Computed values

ZrGa2-type TiAl2, with b the longer of the a and b axes by LAK (remark: not checked against measurements) => Sharvin conductance per unit area through the (001) plane 0.330 ×10¹⁵ S/m², Sharvin conductance per unit area through the (100) plane 0.472 ×10¹⁵ S/m², Sharvin conductance per unit area through the (010) plane 0.399 ×10¹⁵ S/m², Sharvin conductance per unit area through the (110) plane 0.458 ×10¹⁵ S/m², Sharvin conductance per unit area through the (101) plane 0.422 ×10¹⁵ S/m², Sharvin conductance per unit area through the (011) plane 0.338 ×10¹⁵ S/m²
amorphous indium gallium oxide with an atomic In:Ga ratio of 1:5, In atom (neighbours O at 2.13, 2.14, 2.14, 2.14, 2.21 and 2.33 Å; nearest metal Ga at 3.14 Å; 4.87 Å from the defect) at an O vacancy (charge +1; the missing O was bonded to 1 In and 2 Ga; nearest metals Ga at 1.7 Å, In at 1.9 Å, Ga at 2.3 Å, Ga at 3.2 Å and Ga at 3.4 Å) by LAK on r²SCAN geometries (remark: a learned potential made the glass; this form is never the stable one in HSE06) => s contribution to the local spin moment in the PAW sphere 0.001 electrons, on-site p spin magnetisation within the PAW radius 0.001 electrons, d component of the site-projected spin magnetisation (PAW sphere) 0.001 electrons
TiO2 in the rutile structure with Mg on 1 of the Ti sites and 1 O site left vacant in 8 formula units, coherent epitaxial (110) film on SnO2, most stable of the arrangements tested, P1 structure by LDA (remark: not checked against measurements; for one orientation of the dopants) => strain energy relative to the unstrained cell 216.3 meV per formula unit, average in-plane stress (tensile positive) 13.5 GPa, in-plane strain ε_∥ applied via the basal lattice parameter (> 0 for tension) 3.50 %, in-plane film strain due to the mismatch in c (positive if tensile) 8.13 %
the gas-phase reaction BMe2(NiPr2) → BHMe2 + iPrN=CMe2 by CCSD(T)//PBE0-D3(BJ) (remark: not checked against measurements) => enthalpy of reaction at 298 K 190.3 kJ/mol
α-Al2O3 (surface orientation (0001), no adsorbates), ordered monolayer of the phosphonic acid C8H19O3P (R-PO(OH)2 → RPO3H* + H*, R = octyl, H* on a surface anion), coverage 2.56 molecules nm⁻², 1 per surface cell by r²SCAN+rVV10 on rev-vdW-DF2 geometries (remark: not checked against measurements; protons moved, so the layer isn't quite the equation's product; includes a rearrangement of the surface) => SAM formation energy per molecule vs the unfunctionalized surface and gas-phase precursor (negative if exothermic) -5.12 eV
4H-SiC, phosphorus in an interstitial position (P(i)), polytype 4H, defect charge +3, excl. free-carrier scattering, directional avg. by r²SCAN + T-matrix and Boltzmann transport (remark: this method missed its lab check on dopants that give free carriers; the defect's scattering is probably a little low) => defect concentration n_d that lowers κ_L by 10% at 300 K 7.7e+18 per cm³, defect concentration n_d that lowers κ_L by 50% at 300 K 1.7e+20 per cm³
the aqueous equilibrium [Ce(H2O)9]⁴⁺ + C2O4²⁻ ⇌ [Ce(C2O4)(H2O)6]²⁺ + 3 H2O, ligand, in any protonation state: oxalate by ωB97M-V/SMD//B3LYP-D4 with 12 explicit outer waters (remark: this method missed its lab check; the method's mean absolute error on like measurements is 1.8 log units) => log₁₀ K_bind (25 °C) 12.6, standard Gibbs free energy of reaction at 25 °C -72.1 kJ/mol
a shorted capacitor of wurtzite Al0.67Sc0.33N (0001) between N-ended VN(111) electrodes, 8 cation planes thick, ordered alloy with zigzag chains of the rarer cation, rock-salt VN strained to fit the film, abrupt single-domain model by r²SCAN+rVV10 (remark: the same calculation in HSE06 missed its lab check; an electrode reconstructed; sensitive to spin) => electron Schottky barrier height with polarization pointing away from the interface 2.29 eV, electron Schottky barrier height with polarization pointing toward the interface 2.23 eV, p-type SBH (polarization away from the interface) 0.90 eV, hole SBH at the interface on the head side of the polarization vector 0.96 eV
bare Mo(110) slab, C atom (bonded to H, 2 C and Mg; one of 2 alike) of intact adsorbed MgCp2, adsorbed at an areal density of 0.89/nm² by r²SCAN on r²SCAN+rVV10 geometries (remark: partly dissociated, with a bond stretched by over 18%) => C Bader charge (ground state) -0.30 e, q_Bader(C) with the core hole (hole charge included) -1.38 e, adsorbate Bader electron gain in the core-hole state (overstates charge transfer) 0.78
transition state for conversion of RhF6 and HI into RhF5I and HF by homogeneous vapor-phase protonolysis, quartet path, step 2 of 2 by ωB97X-D3(BJ) => absolute frequency of the imaginary mode 104 1/cm, overall charge on the first reactant's atoms by Hirshfeld (stockholder) partitioning -0.25 e, net spin population on the first reactant fragment 2.06
the gas-phase reaction BH2(OSiMe3) → BH + SiMe3(OH) by transition-state theory on PBE0-D3(BJ) (remark: not checked against measurements; the saddle lies below the separated products) => log10 k_uni (s⁻¹) in the high-pressure limit at 200 °C -38.6, log10 k_uni (s⁻¹) in the high-pressure limit at 300 °C -28.7, log10 k_uni (s⁻¹) in the high-pressure limit at 400 °C -21.8
Si(001)-(2×1) with SB steps having rebonded edges and Cl passivation away from the reaction site, reaction Br* + H* → HBr(g) (recombinative desorption) at two neighbouring rebonded atoms at a step's foot (Si-Br and Ge-H), in-plane supercell area 4.73 nm² by HSE06-D3(BJ)//r²SCAN+rVV10 with a ωB97M-V cluster correction (remark: not checked against measurements) => ΔE(ads. products), pre-desorption reaction energy 2.35 eV
Nb3Te4 (space group P63/m), cell and coordinates from the r²SCAN meta-GGA by r²SCAN+SOC + Boltzmann transport with a constant mean free path (remark: the same calculation in r2SCAN missed its lab check; without dispersion, so weakly bound layers or chains may lie too far apart; so anisotropic that a polycrystal's value can lie far from the mean; numerically unsure, as it hardly conducts in one direction) => 1/(e·abs(mean R_H)) at 295 K 0.133 ×10²² cm⁻³
gas-phase dissociative ionization e⁻ + GaH2(OSiMe3) → GaH2 + OSiMe3⁺ (rearranged) + 2 e⁻ by CCSD(T)//ωB97X-D3(BJ) (remark: not checked against measurements) => E_th (thermochemical, 0 K) 10.92 eV
the gas-phase dissociative electron attachment e⁻ + n-C5H12 → CH3CH2CHCH2CH3⁻ + H, parent molecule: pentane by r²SCAN-D4//ωB97X-D3(BJ) (remark: not checked against measurements) => E_th (thermochemical, 0 K) 4.11 eV
hydroxylated m-HfO2(-111) slab with 2.3 singly coordinated and 2.3 bridge-bonded OH groups per nm² of surface, C atom (bonded to H, O and C, and to O of the surface) of intact adsorbed MeCHO, adsorbed at an areal density of 0.76/nm² by r²SCAN+rVV10 (remark: a bond of the surface opens) => bond distance R(C–H) 1.10 Å, bond distance R(C–O) 1.37 Å, bond distance R(C–C) 1.51 Å, C(adsorbate)-O(surface) bond distance 1.47 Å, height above the topmost non-hydrogen atom of the adsorbate-free surface 0.4 Å
a-InGaZnO4 cooled at a rate of 270 × 10¹² K/s, Zn atom (neighbours O at 1.90, 2.03 and 2.09 Å; H at 1.60 Å; nearest metal Zn at 2.60 Å; 1.6 Å from the defect) at an O vacancy holding one H (charge -1; as H on metal; the missing O was bonded to 1 In, 1 Ga and 2 Zn; nearest metals Zn at 1.8 Å, In at 2.0 Å, Ga at 2.2 Å, Zn at 2.3 Å and In at 3.4 Å) by LAK on r²SCAN geometries (remark: such values missed their lab check; a learned potential made the glass; it may ionize in a larger cell; metals trap two of the electrons, and in HSE06 such forms are almost never as stable as charge +1; includes a lasting rearrangement of the glass; the sign means little, as η is near 1) => ⁶⁷Zn quadrupolar coupling constant C_Q -34.6 MHz, asymmetry parameter η of the electric field gradient tensor 0.94
gaseous TiCl3(OtBu), name: (tert-butoxo)trichlorotitanium by ωB97M-V without VV10//ωB97X-D3(BJ) (remark: not checked against measurements) => isotropic static electronic polarizability 20.0 Å^3
amorphous SiO2 on an amorphous InGaZnO4 substrate (structural model 2), mean line of the regular O atoms inside the amorphous SiO2 in a stack by PBEsol on HSE06 geometries (remark: one small model of the interface) => standard deviation of the initial-state O 1s core-level shift across atoms 0.21 eV
non-crystalline In–Ga–Zn oxide with [In]:[Ga]:[Zn] = 1:1:2, O atom (bonded to 1 In, 1 Ga and 2 Zn; 3.62 Å from the defect) at interstitial H (charge +1; as a hydroxyl; nearest metals Zn at 2.3 Å, Zn at 2.5 Å, Ga at 2.5 Å, In at 2.9 Å and Ga at 3.0 Å) by LAK on r²SCAN geometries (remark: such values missed their lab check; a learned potential made the glass; the sign means little, as η is near 1) => NQCC C_Q for ¹⁷O -2.36 MHz
amorphous In-Ga-Zn oxide (In:Ga:Zn = 2:2:1), O atom (neighbours Ga at 1.90 Å (which has 3 O), In at 2.14 Å (5 O), In at 2.14 Å (5 O); 2.89 Å from the defect) at interstitial H (charge -1; as H on metal; nearest metals Ga at 1.6 Å, In at 2.5 Å, Zn at 3.3 Å, Zn at 3.3 Å and In at 3.3 Å) by HSE06 ΔSCF on r²SCAN geometries (remark: not checked against measurements; a learned potential made the glass; usually not the lowest form at this charge; without the cell's charged background, about 0.2 eV higher per unit of positive charge) => E_B(O 1s) − ⟨E_B(O 1s, defect-free film)⟩ -0.42 eV
rutile GeO2, tantalum in an interstitial position (Ta(i)) by HSE06 (remark: a lower state may be missing; spin-orbit coupling matters here, and is left out; less sure for a partly filled d or f shell; an unsure finite-size correction; the host's gap may be too narrow; this method missed its lab check) => (+5/+3) level relative to the valence band maximum 2.12 eV, (+5/+3) level's depth below the conduction band minimum 1.68 eV
O2* → 2 O* on the Si-terminated (112) surface of tetragonal MoSi2 with 7.3 preadsorbed O atoms per nm², slab cell with a surface area of 1.24 nm² by harmonic transition-state theory on optB88-vdW//rev-vdW-DF2 (remark: the same calculation in rev-vdW-DF2 missed its lab check on clean surfaces' barriers; the layer has a lower arrangement that the search missed; the surface itself rearranges; counts from the reactant's rearranged layer; the top may be too high, as its layer is in a higher form than the reactant's; may include a further rebuilding of the surface; any barrier to entering the layer is left out) => log₁₀ of the reaction probability per gas-surface collision at 300 °C, without blocking by the layer 0.0
β-Si3N4 (space group P63/m), P on N's site, 6h N site, neutral, P relaxed off the site, 1e20 defects/cm³, averaged over directions by r²SCAN + T-matrix and Boltzmann transport (remark: this method missed its lab check; may not be converged in the phonon mesh; this method makes the pure crystal's conductivity far too high) => lattice thermal conductivity κ_L at 300 K in the mass-only approximation for defect scattering 166 W/(m K), lattice thermal conductivity κ_L at 300 K including only the force-constant perturbation of the defect 122 W/(m K)